At the HSE06 level, N-site C (next to 3 Ga and 3 Y) in rhombohedral GaSc2Y2N5 (R3m) (site fraction 1/15) shows a calculated largest gap near E_F of 0.935 eV, a calculated E_LUMO − E_HOMO of 0.935 eV, a net μ_spin per cell of 1 μB and a largest local magnetic moment (spin contribution) of 0.475 μB.

According to HSE06, the (001) surface of CuPtSb (Cmce) (6.4 Å film) (remark: doubtful: it includes the strain energy of another functional's geometry) has a specific surface energy of 1.18 J/m².

At the PBEsol level, Hf3Ni4Ge2Si2 (Immm) shows a polycrystalline shear wave velocity of 3.258 km/s and a θ_D^el of 446.1 K.

According to LDA (VWN), the (0001) surface of 1T-NiLi2O2 (14.8 Å thick film) (remark: doubtful: it includes the strain energy of another functional's geometry) has a specific surface energy of 0.56 J/m².

At the r²SCAN level, filled Re3B-type V3PN shows a cell length a of 3.099 Å, a b lattice parameter of 9.653 Å, a length of lattice vector c of 7.338 Å, a theoretical density of 5.986 g cm⁻³, a ⟨d_NN⟩ of 2.068 Å and a separation of the closest pair of atoms of 1.942 Å.

According to HSE06, a neutral Sr vacancy in Sr2CaPd3Sb4 (P-4m2) (30-atom cell) has a DOS near E_F (about ±0.4 eV) of 0.349 states/eV per atom.

According to DD-RSH-CAM, Se substituting for Zn in wurtzite ZnS (P63mc) (1 in 18) has a calculated largest gap near E_F of 2.779 eV and a calculated E_LUMO − E_HOMO of 2.779 eV. Measurements on undoped ZnS (2H, P63mc) find a band gap of 3.91 eV (2 K, gap at Gamma).

According to r²SCAN+D4, In3GaN2As2 (Cm) (remark: doubtful: it includes the strain energy of another functional's geometry) has a ΔH_f of -0.17 eV per atom.

At the r²SCAN level, a neutral Zr vacancy defect (site 1 of 2) in triclinic Zr3Lu4O12 (P-1) (38-site supercell) (remark: doubtful: two programs disagree under PBEsol) shows a calculated largest gap near E_F of 3.204 eV.

At the HSE06 level, Ti-site P in anatase titanium(IV) oxide (site fraction 1/10) (remark: doubtful: it includes the strain energy of another functional's geometry) shows an energy of substitution of 5.46 eV.

At the PBEsol+SOC level, the (010) surface of monoclinic cerium diphosphide (P21/c) (6.2 Å thick film) shows a specific surface energy of 0.88 J/m².

According to r²SCAN, the (110) surface of ScZr4Ru5 (P4/mmm) (4.6 Å film) has a ⟨d_NN⟩ of 2.622 Å, a distance between the top and bottom atomic planes of the slab of 2.308 Å and a separation of the closest pair of atoms of 2.591 Å.

At the rVV10 level, a neutral Pt vacancy defect in rhombohedral Al4Pt2Co (R-3m) (28-site supercell) shows a DOS near E_F (about ±0.4 eV) of 0.283 states/eV per atom.

At the HSE06 level, the (100) surface of tetragonal nickel tantalate (P42/mnm) (7.1 Å thick film) shows a specific surface energy of 1.19 J/m².

According to MACE-MPA-0 (machine-learned potential), trigonal Ni2Rh7 (P-31m) has a ΔH_f of 0.03 eV per atom.

According to vdW-DF, K2PbMoWO8 (R3m) (remark: doubtful) has an electron band mass of 1.65 mₑ.

According to WC, Sn-site Ti in monoclinic SnSc3O (C2/m) (site fraction 1/6) has a DOS near E_F (about ±0.4 eV) of 0.779 states/eV per atom.

According to PBEsol, tetragonal Mo5W4Nb (P4/mmm) has a min. optical phonon freq. at Γ (imag. as negative) of 56.54 cm-1.

At the PBEsol level, triclinic Sb2InSe4Cl (P-1) (remark: doubtful) shows a calculated energy gap of 0.94 eV.

At the HISS level, C substituting for S in V5S4 (I4/m) (1 in 12) shows a DOS near E_F (about ±0.4 eV) of 0.328 states/eV per atom.

According to PBEsol+D3(BJ), AgCuAlGaSe4 (Pm) has a ΔH_f of -0.37 eV per atom.

At the r²SCAN+D3(BJ)-ATM level, a neutral La vacancy in CsLa2CuSe4 (Cmcm) (32-atom cell, from the pure elements) (remark: doubtful: it includes the strain energy of another functional's geometry) shows a ΔE_f of 8.03 eV.

According to r²SCAN, the (11-20) surface of hexagonal ScCaB4 (P6/mmm) (7.9 Å thick film) has a calculated energy gap of 0.00 eV.

According to r²SCAN, the (110) surface of Sc2CuSe (Cmcm) (10.8 Å film) has a ⟨d_NN⟩ of 2.632 Å, a distance between the top and bottom atomic planes of the slab of 9.986 Å and a separation of the closest pair of atoms of 2.551 Å.

According to r²SCAN, Li-site Mn in tetragonal HgLiCsTe2 (I-4m2) (site fraction 1/5) has a cell length a of 4.736 Å, a length of lattice vector c of 15.71 Å, an average of the 4 shortest interatomic distances from the doping site of 2.793 Å and a relative change in mean atomic volume of 2.592 %.

According to PET-MAD-S 1.6 (machine-learned potential), tetragonal AcLi2BS4 (I-42m) (remark: without LO-TO splitting) has a top zone-centre optical mode of 621 cm-1.

At the r²SCAN level, W-site Cr (site 1 of 3) in monoclinic MoW3Nb3 (Cm) (site fraction 1/12) shows a cell length a of 4.532 Å, a b lattice parameter of 3.201 Å, a length of lattice vector c of 16.07 Å, an average of the 14 shortest interatomic distances from the doping site of 2.930 Å and a relative change in mean atomic volume of -0.833 %.

At the PBEsol level, the (110) surface of tetragonal Ru4GeSi3 (P4/mmm) (4.1 Å thick film) shows a specific surface energy of 2.00 J/m².

According to LDA, Co substituting for Ag in NaY2AgSe4 (P2/m) (1 in 4) (remark: doubtful: it includes the strain energy of another functional's geometry) has an energy of substitution of 1.29 eV.

According to PBEsol, tetragonal FeRu3Sc4 (I4/mmm) has a net magnetization of 0.19 μ_B/atom.

At the PET-OMat-S (machine-learned potential) level, the (001) surface of Cs5HBr4 (I4/mmm) (17.6 Å film) shows a specific surface energy of 0.07 J/m².

At the r²SCAN level, orthorhombic Pt3Ba2 (Cmce) shows a calculated energy gap of 0.00 eV.